Relaxed structures from a DFT study of the reaction Cr(CO)6 → Cr(CO)5* + CO (neutral ligand's displacement) on α-cristobalite SiO2(101) with 4.9 single silanols per nm²

They can include metastable forms and reference structures, such as a clean host or a free molecule. Learned potentials proposed many of the starting structures, and made any amorphous part.

A slab (C6CrH16O70Si32), relaxed in r2SCAN+rVV10 with the first 40 atoms held:
125
Lattice="12.8567 0 0 -2.0524 12.6918 0 0 0 27.5" pbc="T T F"
H 7.08 2.814 6
H 3.353 5.987 6
H -0.375 9.16 6
H 8.755 12.333 6
H 1.73 0.184 6.474
H 10.859 3.357 6.474
H 7.132 6.53 6.474
H 3.405 9.703 6.474
O 5.86 1.102 7.332
O 2.133 4.275 7.332
O 11.262 7.448 7.332
O 7.535 10.621 7.332
Si 6.589 2.542 7.355
Si 2.862 5.715 7.355
Si -0.866 8.888 7.355
Si 8.264 12.061 7.355
Si 2.254 0.295 7.843
O 9.267 0.518 7.773
Si 11.383 3.467 7.843
O 5.539 3.691 7.773
Si 7.656 6.64 7.843
O 1.812 6.864 7.773
Si 3.929 9.813 7.843
O 10.941 10.037 7.773
O 0 2.816 7.898
O 9.129 5.989 7.898
O 5.402 9.162 7.898
O 1.675 12.335 7.898
Si 5.232 0.017 8.345
O 2.383 1.84 8.29
Si 1.505 3.19 8.345
O 11.512 5.013 8.29
Si 10.634 6.363 8.345
O 7.785 8.186 8.29
Si 6.907 9.536 8.345
O 4.058 11.358 8.29
O 7.806 2.577 8.414
O 4.078 5.75 8.414
O 0.351 8.923 8.414
O 9.481 12.096 8.414
Si 9.106 1.72 8.85
O 10.408 2.675 8.864
Si 5.379 4.892 8.855
O 6.681 5.847 8.863
Si 1.651 8.066 8.853
O 2.953 9.021 8.863
Si 10.779 11.237 8.852
O -0.775 12.194 8.863
O 5.252 0.652 9.827
O 1.512 3.823 9.829
O 10.642 7.003 9.824
O 6.932 10.184 9.819
O 8.91 1.146 10.346
O 10.584 10.655 10.346
O 5.193 4.328 10.359
O 1.464 7.495 10.353
O 5.485 8.497 11.215
O 1.721 11.694 11.238
Si 4.576 0.409 11.268
O 0.067 2.173 11.275
Si 0.852 3.59 11.28
O 9.224 5.331 11.274
Si 9.985 6.761 11.273
Si 6.256 9.921 11.254
O 3.576 1.629 11.606
O -0.158 4.802 11.624
O 8.952 7.956 11.612
O 5.219 11.113 11.589
Si 9.386 1.341 11.88
Si 5.667 4.532 11.897
Si 1.942 7.71 11.887
Si 11.058 10.859 11.882
O 10.856 0.731 12.122
O 7.14 3.925 12.139
O 3.414 7.102 12.134
O -0.327 10.247 12.124
O 9.499 2.899 12.289
O 5.784 6.096 12.285
O 2.061 9.277 12.26
O -1.676 12.425 12.253
O 5.734 0.402 12.399
Si 12.4 1.108 12.387
O 2.021 3.612 12.399
Si 8.686 4.289 12.401
O 11.16 6.814 12.381
Si 4.96 7.479 12.371
O 7.41 9.952 12.385
Si 1.213 10.645 12.372
Si 5.009 12.235 12.737
O 8.331 0.543 12.812
Si 3.343 2.75 12.755
O 4.612 3.748 12.839
Si -0.387 5.943 12.756
O 0.894 6.927 12.838
Si 8.728 9.09 12.751
O 10.009 10.072 12.828
O 5.185 8.201 13.818
O 1.42 11.329 13.838
O -0.261 1.75 13.871
O 8.903 4.95 13.875
H 0.643 1.737 14.213
O 2.991 2.032 14.173
H 9.808 4.919 14.219
O -0.765 5.272 14.186
H 6.084 8.149 14.17
O 8.366 8.384 14.174
H 2.306 11.253 14.214
O 4.725 11.514 14.172
H 5 10.593 14.259
H 3.408 1.185 14.359
H -0.37 4.435 14.446
H 8.778 7.537 14.372
O 8.187 11.872 14.828
O 6.783 2.083 14.94
C 7.681 12.602 15.545
C 7.612 1.689 15.621
O 10.757 3.332 15.983
C 10.074 2.469 16.297
Cr 8.934 1.061 16.827
C 5.713 12.332 17.29
O 5.008 11.472 17.55
C 10.214 0.465 18.088
C 8.18 2.156 18.173
O 10.983 0.111 18.855
O 7.731 2.814 18.992

A slab (C6CrH16O70Si32), relaxed in r2SCAN+rVV10 with the first 40 atoms held:
125
Lattice="12.8567 0 0 -2.0524 12.6918 0 0 0 27.5" pbc="T T F"
H 7.08 2.814 6
H 3.353 5.987 6
H -0.375 9.16 6
H 8.755 12.333 6
H 1.73 0.184 6.474
H 10.859 3.357 6.474
H 7.132 6.53 6.474
H 3.405 9.703 6.474
O 5.86 1.102 7.332
O 2.133 4.275 7.332
O 11.262 7.448 7.332
O 7.535 10.621 7.332
Si 6.589 2.542 7.355
Si 2.862 5.715 7.355
Si -0.866 8.888 7.355
Si 8.264 12.061 7.355
Si 2.254 0.295 7.843
O 9.267 0.518 7.773
Si 11.383 3.467 7.843
O 5.539 3.691 7.773
Si 7.656 6.64 7.843
O 1.812 6.864 7.773
Si 3.929 9.813 7.843
O 10.941 10.037 7.773
O 0 2.816 7.898
O 9.129 5.989 7.898
O 5.402 9.162 7.898
O 1.675 12.335 7.898
Si 5.232 0.017 8.345
O 2.383 1.84 8.29
Si 1.505 3.19 8.345
O 11.512 5.013 8.29
Si 10.634 6.363 8.345
O 7.785 8.186 8.29
Si 6.907 9.536 8.345
O 4.058 11.358 8.29
O 7.806 2.577 8.414
O 4.078 5.75 8.414
O 0.351 8.923 8.414
O 9.481 12.096 8.414
Si 9.107 1.721 8.848
Si 10.775 11.236 8.848
O 10.409 2.677 8.863
Si 5.379 4.893 8.855
O 6.681 5.848 8.863
Si 1.65 8.066 8.853
O 2.953 9.021 8.865
O -0.774 12.188 8.866
O 5.256 0.624 9.841
O 1.523 3.821 9.831
O 10.657 7.01 9.819
O 6.93 10.185 9.819
O 8.926 1.151 10.346
O 10.535 10.649 10.332
O 5.201 4.33 10.36
O 1.457 7.502 10.356
O 9.252 5.31 11.243
O 5.5 8.494 11.22
Si 4.619 0.392 11.303
O 0.137 2.121 11.27
Si 0.884 3.557 11.286
Si 10.005 6.744 11.265
Si 6.273 9.917 11.263
O 1.741 11.688 11.304
O 3.626 1.62 11.635
O -0.152 4.743 11.645
O 8.96 7.921 11.616
O 5.24 11.105 11.619
Si 9.424 1.346 11.873
Si 5.693 4.535 11.893
Si 1.943 7.686 11.891
Si 11.053 10.812 11.854
O -0.334 10.161 11.997
O 10.895 0.727 12.097
O 7.167 3.924 12.122
O 3.423 7.086 12.105
O 9.54 2.903 12.287
O 5.805 6.098 12.284
O 2.041 9.244 12.319
O -1.653 12.368 12.259
O 5.782 0.38 12.424
Si 12.443 1.066 12.379
O 2.055 3.595 12.402
Si 8.713 4.285 12.383
O 11.182 6.784 12.371
Si 4.964 7.473 12.366
O 7.44 9.933 12.379
Si 1.174 10.606 12.361
O 8.375 0.563 12.814
Si 3.384 2.751 12.77
O 4.648 3.754 12.848
Si -0.376 5.901 12.758
O 0.912 6.876 12.838
Si 8.741 9.055 12.756
O 10.035 10.023 12.831
Si 5.071 12.233 12.774
O 8.926 4.971 13.848
O 5.141 8.189 13.82
O 1.298 11.329 13.818
O -0.217 1.709 13.864
H 0.689 1.707 14.2
O 3.038 2.052 14.199
H 9.827 4.932 14.201
O -0.764 5.253 14.196
H 6.039 8.202 14.177
O 8.383 8.344 14.176
O 4.961 11.549 14.239
H 8.714 7.45 14.318
H 4.785 10.602 14.27
H 3.549 1.273 14.44
H -0.391 4.406 14.459
H 1.17 10.788 14.6
O 8.29 11.858 14.794
O 6.834 2.051 14.973
C 7.764 12.569 15.515
C 7.671 1.645 15.636
O 10.805 3.303 15.992
C 10.133 2.428 16.299
Cr 9.01 1.005 16.818
C 5.802 12.26 17.266
O 5.104 11.394 17.526
C 10.303 0.399 18.059
C 8.265 2.072 18.19
O 11.083 0.041 18.814
O 7.827 2.714 19.028

A slab (C6CrH16O70Si32), relaxed in r2SCAN+rVV10 with the first 40 atoms held:
125
Lattice="12.8567 0 0 -2.0524 12.6918 0 0 0 27.5" pbc="T T F"
H 7.08 2.814 6
H 3.353 5.987 6
H -0.375 9.16 6
H 8.755 12.333 6
H 1.73 0.184 6.474
H 10.859 3.357 6.474
H 7.132 6.53 6.474
H 3.405 9.703 6.474
O 5.86 1.102 7.332
O 2.133 4.275 7.332
O 11.262 7.448 7.332
O 7.535 10.621 7.332
Si 6.589 2.542 7.355
Si 2.862 5.715 7.355
Si -0.866 8.888 7.355
Si 8.264 12.061 7.355
Si 2.254 0.295 7.843
O 9.267 0.518 7.773
Si 11.383 3.467 7.843
O 5.539 3.691 7.773
Si 7.656 6.64 7.843
O 1.812 6.864 7.773
Si 3.929 9.813 7.843
O 10.941 10.037 7.773
O 0 2.816 7.898
O 9.129 5.989 7.898
O 5.402 9.162 7.898
O 1.675 12.335 7.898
Si 5.232 0.017 8.345
O 2.383 1.84 8.29
Si 1.505 3.19 8.345
O 11.512 5.013 8.29
Si 10.634 6.363 8.345
O 7.785 8.186 8.29
Si 6.907 9.536 8.345
O 4.058 11.358 8.29
O 7.806 2.577 8.414
O 4.078 5.75 8.414
O 0.351 8.923 8.414
O 9.481 12.096 8.414
Si 9.102 1.721 8.846
Si 1.653 8.067 8.85
O 10.409 2.67 8.866
Si 5.378 4.893 8.851
O 6.682 5.846 8.863
O 2.954 9.022 8.863
Si 10.778 11.238 8.856
O -0.775 12.192 8.864
O 5.244 0.653 9.828
O 1.531 3.793 9.841
O 10.663 6.976 9.838
O 6.95 10.19 9.815
O 8.86 1.161 10.34
O 5.184 4.327 10.35
O 1.478 7.49 10.349
O 10.573 10.673 10.356
O 5.539 8.46 11.184
Si 4.596 0.401 11.283
O 0.087 2.149 11.318
Si 0.899 3.551 11.303
O 9.277 5.258 11.269
Si 10.028 6.693 11.291
Si 6.292 9.891 11.25
O 1.742 11.686 11.25
O -0.11 4.774 11.629
O 5.239 11.058 11.607
O 3.599 1.614 11.654
O 8.989 7.875 11.65
Si 9.389 1.292 11.859
Si 5.7 4.517 11.874
Si 1.989 7.713 11.87
Si 11.066 10.836 11.892
O 10.86 0.652 11.979
O 7.167 3.872 12.058
O 3.459 7.093 12.102
O -0.314 10.216 12.075
O 2.093 9.276 12.248
O 9.528 2.835 12.34
O 5.843 6.077 12.272
Si 5.009 7.455 12.346
O -1.685 12.389 12.329
O 5.774 0.369 12.389
Si 12.37 1.064 12.383
O 2.06 3.565 12.424
Si 8.701 4.227 12.384
O 11.194 6.712 12.415
O 7.454 9.905 12.372
Si 1.215 10.63 12.367
Si 5.031 12.191 12.745
O 8.365 0.485 12.814
Si 3.409 2.744 12.807
O 4.657 3.765 12.842
Si -0.301 5.914 12.762
O 0.953 6.928 12.835
Si 8.759 9.034 12.762
O 10.043 10.01 12.834
O 5.22 8.186 13.792
O 1.331 11.279 13.849
O 12.5 1.642 13.896
O 8.853 4.916 13.855
H 12.255 2.556 14.07
H 6.12 8.15 14.146
O -0.522 5.188 14.204
O 8.382 8.343 14.19
H 4.941 10.536 14.243
H 2.214 11.448 14.198
O 4.76 11.482 14.187
O 3.297 2.101 14.284
H 2.658 1.395 14.417
H 9.642 4.693 14.361
H 8.749 7.469 14.36
O 8.177 11.803 14.83
O 6.773 2.027 14.902
H 0.168 5.271 14.864
C 7.659 12.53 15.54
C 7.579 1.616 15.597
O 10.634 3.279 15.834
C 9.995 2.406 16.222
Cr 8.904 1 16.81
C 5.692 12.262 17.29
O 4.996 11.399 17.558
C 10.205 0.446 18.07
C 8.149 2.101 18.152
O 10.988 0.123 18.836
O 7.704 2.765 18.968

A slab (C6CrH16O70Si32), relaxed in r2SCAN+rVV10 with the first 40 atoms held:
125
Lattice="12.8567 0 0 -2.0524 12.6918 0 0 0 27.5" pbc="T T F"
H 7.08 2.814 6
H 3.353 5.987 6
H -0.375 9.16 6
H 8.755 12.333 6
H 1.73 0.184 6.474
H 10.859 3.357 6.474
H 7.132 6.53 6.474
H 3.405 9.703 6.474
O 5.86 1.102 7.332
O 2.133 4.275 7.332
O 11.262 7.448 7.332
O 7.535 10.621 7.332
Si 6.589 2.542 7.355
Si 2.862 5.715 7.355
Si -0.866 8.888 7.355
Si 8.264 12.061 7.355
Si 2.254 0.294 7.843
O 9.266 0.518 7.774
Si 11.383 3.467 7.843
O 5.539 3.691 7.774
Si 7.656 6.64 7.843
O 1.812 6.864 7.774
Si 3.929 9.813 7.843
O 10.942 10.037 7.774
O 0 2.816 7.898
O 9.129 5.989 7.898
O 5.402 9.162 7.898
O 1.675 12.335 7.898
Si 5.232 0.017 8.345
O 2.383 1.84 8.29
Si 1.505 3.19 8.345
O 11.512 5.013 8.29
Si 10.634 6.363 8.345
O 7.785 8.186 8.29
Si 6.907 9.536 8.345
O 4.058 11.358 8.29
O 7.806 2.577 8.414
O 4.078 5.75 8.414
O 0.351 8.923 8.414
O 9.48 12.096 8.414
Si 9.106 1.72 8.85
O 10.408 2.675 8.865
Si 5.378 4.893 8.855
O 6.681 5.848 8.864
Si 1.651 8.065 8.853
O 2.953 9.021 8.864
Si 10.779 11.237 8.853
O -0.776 12.194 8.864
O 5.251 0.652 9.828
O 1.513 3.825 9.829
O 10.642 7.004 9.824
O 6.932 10.185 9.819
O 8.912 1.147 10.347
O 10.585 10.654 10.347
O 5.193 4.328 10.358
O 1.465 7.492 10.352
O 5.483 8.501 11.215
O 1.718 11.698 11.242
Si 4.576 0.412 11.27
O 0.066 2.175 11.273
Si 0.852 3.592 11.279
O 9.223 5.334 11.274
Si 9.985 6.764 11.273
Si 6.256 9.924 11.254
O 3.579 1.634 11.609
O -0.159 4.804 11.622
O 8.954 7.959 11.612
O 5.22 11.118 11.588
Si 9.387 1.345 11.881
Si 5.668 4.535 11.896
Si 1.943 7.709 11.886
Si 11.059 10.86 11.883
O 10.857 0.734 12.126
O 7.14 3.925 12.138
O 3.415 7.102 12.134
O -0.327 10.247 12.126
O -1.675 12.427 12.249
O 9.501 2.902 12.287
O 5.787 6.099 12.281
O 2.062 9.277 12.254
O 5.733 0.403 12.401
Si 12.401 1.11 12.386
O 2.02 3.614 12.398
Si 8.686 4.292 12.401
O 11.16 6.815 12.382
Si 4.961 7.481 12.37
O 7.409 9.954 12.385
Si 1.212 10.645 12.373
Si 5.01 12.239 12.738
O 8.33 0.549 12.814
Si 3.344 2.757 12.756
O 4.613 3.755 12.84
Si -0.386 5.944 12.755
O 0.895 6.927 12.837
Si 8.728 9.093 12.752
O 10.008 10.076 12.829
O 5.186 8.201 13.818
O 1.421 11.319 13.843
O -0.253 1.751 13.87
O 8.901 4.952 13.874
H 0.654 1.742 14.204
O 2.989 2.046 14.176
H 9.803 4.912 14.224
O -0.763 5.271 14.184
H 6.087 8.148 14.169
O 8.364 8.387 14.174
H 2.31 11.251 14.213
O 4.729 11.515 14.173
H 5.006 10.594 14.257
H 3.435 1.22 14.388
H -0.363 4.435 14.442
H 8.781 7.543 14.376
O 8.166 11.857 14.831
O 6.743 2.037 14.962
C 7.579 1.653 15.64
C 7.662 12.584 15.552
O 10.718 3.318 15.968
C 10.044 2.453 16.293
Cr 8.915 1.04 16.838
C 5.709 12.304 17.313
O 5.013 11.439 17.578
C 10.208 0.458 18.093
C 8.163 2.136 18.185
O 10.989 0.114 18.852
O 7.717 2.796 19.003

A slab (C5CrH16O69Si32), relaxed in r2SCAN+rVV10 with the first 40 atoms held:
123
Lattice="12.8567 0 0 -2.0524 12.6918 0 0 0 27.5" pbc="T T F"
H 7.08 2.814 6
H 3.353 5.987 6
H -0.375 9.16 6
H 8.755 12.333 6
H 1.73 0.184 6.474
H 10.859 3.357 6.474
H 7.132 6.53 6.474
H 3.405 9.703 6.474
O 5.86 1.102 7.332
O 2.133 4.275 7.332
O 11.262 7.448 7.332
O 7.535 10.621 7.332
Si 6.589 2.542 7.355
Si 2.862 5.715 7.355
Si -0.866 8.888 7.355
Si 8.264 12.061 7.355
Si 2.254 0.295 7.843
O 9.267 0.518 7.773
Si 11.383 3.467 7.843
O 5.539 3.691 7.773
Si 7.656 6.64 7.843
O 1.812 6.864 7.773
Si 3.929 9.813 7.843
O 10.941 10.037 7.773
O 0 2.816 7.898
O 9.129 5.989 7.898
O 5.402 9.162 7.898
O 1.675 12.335 7.898
Si 5.232 0.017 8.345
O 2.383 1.84 8.29
Si 1.505 3.19 8.345
O 11.512 5.013 8.29
Si 10.634 6.363 8.345
O 7.785 8.186 8.29
Si 6.907 9.536 8.345
O 4.058 11.358 8.29
O 7.806 2.577 8.414
O 4.078 5.75 8.414
O 0.351 8.923 8.414
O 9.481 12.096 8.414
Si 9.1 1.717 8.849
Si 1.65 8.061 8.85
O 10.406 2.668 8.865
Si 5.38 4.893 8.85
O 6.68 5.851 8.862
O 2.949 9.022 8.865
Si 10.783 11.241 8.853
O -0.772 12.195 8.863
O 5.233 0.669 9.821
O 1.545 3.818 9.829
O 10.641 7 9.829
O 6.938 10.179 9.823
O 8.855 1.123 10.331
O 5.208 4.319 10.349
O 1.454 7.457 10.335
O 10.622 10.689 10.364
O 0.041 2.198 11.238
O 5.462 8.522 11.218
Si 4.586 0.458 11.277
Si 0.873 3.587 11.275
O 9.231 5.344 11.293
Si 10.005 6.766 11.293
Si 6.264 9.927 11.262
O 1.76 11.721 11.28
O 3.579 1.659 11.638
O -0.121 4.818 11.591
O 9.004 7.984 11.646
O 5.245 11.137 11.596
Si 9.385 1.315 11.848
Si 5.705 4.546 11.875
Si 1.95 7.667 11.862
Si 11.074 10.919 11.902
O 10.853 0.666 11.99
O 7.163 3.909 12.125
O 3.426 7.067 12.094
O 9.532 2.877 12.215
O 5.832 6.115 12.235
O 2.061 9.247 12.185
O -0.312 10.301 12.185
Si 12.358 1.143 12.341
Si 1.249 10.622 12.347
O -1.666 12.48 12.299
O 5.772 0.467 12.376
O 2.017 3.578 12.417
Si 8.714 4.261 12.393
O 11.187 6.792 12.396
Si 4.966 7.469 12.352
O 7.411 9.93 12.401
Si 5.017 12.265 12.733
O 8.362 0.536 12.84
Si 3.378 2.789 12.792
O 4.638 3.803 12.831
Si -0.361 5.916 12.759
O 0.914 6.915 12.846
Si 8.762 9.123 12.776
O 10.017 10.142 12.84
O 12.473 1.907 13.77
O 5.153 8.16 13.815
O 8.922 4.854 13.886
O 1.579 11.219 13.85
H 2.524 11.405 14.004
O 4.58 11.547 14.136
O 3.172 2.109 14.245
H 9.83 4.898 14.212
O -0.697 5.167 14.161
H 6.008 8.034 14.245
O 8.446 8.48 14.231
H -0.341 4.277 14.28
H 4.981 10.698 14.356
H -0.195 1.362 14.543
H 9.142 7.988 14.674
H 3.894 2.122 14.877
O -1.085 8.452 14.984
C -0.356 9.307 15.221
C -0.756 11.869 15.612
O -1.697 12.538 15.615
Cr 0.722 10.746 15.814
C 2.191 9.576 16.159
O 3.044 8.869 16.44
C 1.67 12.251 16.461
O 4.239 0.5 16.864
C 0.127 10.398 17.507
O -0.253 10.179 18.572

A slab (C5CrH16O69Si32), relaxed in r2SCAN+rVV10 with the first 40 atoms held:
123
Lattice="12.8567 0 0 -2.0524 12.6918 0 0 0 27.5" pbc="T T F"
H 7.08 2.814 6
H 3.353 5.987 6
H -0.375 9.16 6
H 8.755 12.333 6
H 1.73 0.184 6.474
H 10.859 3.357 6.474
H 7.132 6.53 6.474
H 3.405 9.703 6.474
O 5.86 1.102 7.332
O 2.133 4.275 7.332
O 11.262 7.448 7.332
O 7.535 10.621 7.332
Si 6.589 2.542 7.355
Si 2.862 5.715 7.355
Si -0.866 8.888 7.355
Si 8.264 12.061 7.355
Si 2.254 0.295 7.843
O 9.267 0.518 7.773
Si 11.383 3.467 7.843
O 5.539 3.691 7.773
Si 7.656 6.64 7.843
O 1.812 6.864 7.773
Si 3.929 9.813 7.843
O 10.941 10.037 7.773
O 0 2.816 7.898
O 9.129 5.989 7.898
O 5.402 9.162 7.898
O 1.675 12.335 7.898
Si 5.232 0.017 8.345
O 2.383 1.84 8.29
Si 1.505 3.19 8.345
O 11.512 5.013 8.29
Si 10.634 6.363 8.345
O 7.785 8.186 8.29
Si 6.907 9.536 8.345
O 4.058 11.358 8.29
O 7.806 2.577 8.414
O 4.078 5.75 8.414
O 0.351 8.923 8.414
O 9.481 12.096 8.414
Si 1.645 8.061 8.845
Si 9.101 1.718 8.852
O 10.408 2.668 8.865
Si 5.38 4.895 8.853
O 6.681 5.85 8.862
O 2.95 9.016 8.868
Si 10.783 11.24 8.854
O -0.772 12.195 8.863
O 5.241 0.667 9.822
O 1.55 3.808 9.833
O 10.655 7.009 9.821
O 6.949 10.156 9.833
O 8.861 1.149 10.345
O 1.398 7.451 10.318
O 5.203 4.349 10.363
O 10.627 10.682 10.364
O 0.067 2.157 11.238
O 9.264 5.305 11.241
Si 4.602 0.418 11.277
Si 0.886 3.553 11.278
Si 10.02 6.739 11.277
O 5.504 8.498 11.264
Si 6.312 9.901 11.29
O 1.801 11.667 11.252
O -0.125 4.767 11.602
O 8.992 7.927 11.645
O 5.288 11.111 11.614
O 3.578 1.598 11.658
Si 1.929 7.621 11.832
Si 9.388 1.323 11.867
Si 5.693 4.546 11.895
Si 11.082 10.888 11.906
O 10.857 0.675 12.001
O 3.406 6.992 11.974
O 7.167 3.936 12.118
O 2.065 9.193 12.195
O -0.292 10.287 12.171
O 9.522 2.879 12.276
O 5.783 6.101 12.336
Si 4.908 7.457 12.348
Si 1.273 10.585 12.329
O -1.671 12.446 12.32
O 5.785 0.426 12.378
Si 12.371 1.117 12.351
O 2.033 3.545 12.417
Si 8.719 4.278 12.378
O 11.199 6.758 12.38
O 7.466 9.904 12.417
Si 5.041 12.24 12.743
Si 3.383 2.743 12.799
O 4.653 3.744 12.833
Si -0.362 5.875 12.762
O 0.927 6.858 12.842
Si 8.798 9.055 12.8
O 10.043 10.092 12.839
O 8.369 0.533 12.851
O 12.498 1.882 13.78
O 8.92 4.965 13.84
O 4.986 8.256 13.763
O 1.622 11.204 13.82
H 2.57 11.387 13.959
O 4.613 11.517 14.146
H 9.822 4.975 14.19
O -0.706 5.131 14.165
O 3.162 2.089 14.263
H -0.381 4.228 14.27
H 8.583 7.427 14.317
O 8.634 8.386 14.256
H 5.018 10.663 14.339
H -0.115 1.347 14.544
H 4.596 7.884 14.559
H 3.911 2.009 14.857
O -0.88 8.325 14.915
C -0.203 9.208 15.184
C -0.606 11.794 15.646
O -1.526 12.486 15.63
Cr 0.874 10.645 15.803
C 2.324 9.45 15.993
O 3.179 8.694 16.133
C 1.868 12.117 16.449
O 4.48 0.35 16.833
C 0.348 10.239 17.512
O 0.025 9.982 18.587

A slab (C5CrH16O69Si32), relaxed in r2SCAN+rVV10 with the first 40 atoms held:
123
Lattice="12.8567 0 0 -2.0524 12.6918 0 0 0 27.5" pbc="T T F"
H 7.08 2.814 6
H 3.353 5.987 6
H -0.375 9.16 6
H 8.755 12.333 6
H 1.73 0.184 6.474
H 10.859 3.357 6.474
H 7.132 6.53 6.474
H 3.405 9.703 6.474
O 5.86 1.102 7.332
O 2.133 4.275 7.332
O 11.262 7.448 7.332
O 7.535 10.621 7.332
Si 6.589 2.542 7.355
Si 2.862 5.715 7.355
Si -0.866 8.888 7.355
Si 8.264 12.061 7.355
Si 2.254 0.295 7.843
O 9.267 0.518 7.773
Si 11.383 3.467 7.843
O 5.539 3.691 7.773
Si 7.656 6.64 7.843
O 1.812 6.864 7.773
Si 3.929 9.813 7.843
O 10.941 10.037 7.773
O 0 2.816 7.898
O 9.129 5.989 7.898
O 5.402 9.162 7.898
O 1.675 12.335 7.898
Si 5.232 0.017 8.345
O 2.383 1.84 8.29
Si 1.505 3.19 8.345
O 11.512 5.013 8.29
Si 10.634 6.363 8.345
O 7.785 8.186 8.29
Si 6.907 9.536 8.345
O 4.058 11.358 8.29
O 7.806 2.577 8.414
O 4.078 5.75 8.414
O 0.351 8.923 8.414
O 9.481 12.096 8.414
Si 9.107 1.721 8.85
O 10.408 2.676 8.863
Si 5.378 4.894 8.858
O 6.682 5.847 8.863
Si 1.649 8.066 8.855
O 2.954 9.019 8.864
Si 10.775 11.237 8.85
O -0.773 12.187 8.865
O 5.252 0.621 9.844
O 1.53 3.822 9.828
O 10.652 7.002 9.825
O 6.954 10.175 9.819
O 10.533 10.661 10.339
O 8.925 1.151 10.351
O 5.187 4.351 10.369
O 1.446 7.518 10.362
O 0.11 2.12 11.234
O 9.22 5.308 11.232
O 5.492 8.473 11.194
Si 6.27 9.893 11.242
Si 4.594 0.374 11.295
Si 0.87 3.551 11.271
Si 9.989 6.734 11.267
O 1.727 11.665 11.275
O 5.224 11.087 11.55
O 3.606 1.599 11.641
O -0.164 4.744 11.613
O 8.957 7.926 11.615
Si 9.41 1.348 11.884
Si 5.66 4.54 11.911
Si 1.912 7.695 11.904
Si 11.03 10.831 11.868
O -0.362 10.175 12.03
O 10.881 0.742 12.124
O 7.135 3.935 12.13
O 3.399 7.109 12.114
O 9.497 2.903 12.299
O 5.764 6.101 12.332
O -1.673 12.386 12.275
O 5.762 0.348 12.422
Si 12.433 1.093 12.38
O 2.03 3.578 12.397
Si 8.682 4.294 12.387
O 11.156 6.754 12.386
Si 4.941 7.486 12.364
O 2.003 9.248 12.352
O 7.409 9.923 12.385
Si 1.151 10.621 12.372
Si 5.06 12.206 12.701
O 8.358 0.527 12.802
Si 3.355 2.731 12.776
O 4.612 3.743 12.845
Si -0.393 5.875 12.753
O 0.885 6.864 12.836
Si 8.723 9.053 12.759
O 9.994 10.049 12.834
O -0.198 1.788 13.833
O 8.905 5.005 13.835
O 5.129 8.275 13.788
O 1.301 11.413 13.783
H 4.885 10.422 14.075
O 4.938 11.39 14.121
H 0.693 1.723 14.204
O 3.004 2.029 14.199
H 9.795 4.934 14.206
O -0.755 5.171 14.173
H 5.993 8.179 14.213
O 8.362 8.346 14.177
H 8.709 7.463 14.345
H 3.444 1.2 14.416
H -0.363 4.312 14.366
H 1.169 10.975 14.627
O 6.559 2.408 15.13
C 6.767 1.326 15.451
O 10.107 0.124 15.686
C 6.939 12.6 15.82
Cr 5.084 12.284 16.109
C 3.251 12.001 16.395
O 2.128 11.848 16.602
C 5.483 10.591 16.858
O 5.732 9.59 17.358
C 7.275 0.324 17.782
O 7.361 0.788 18.832
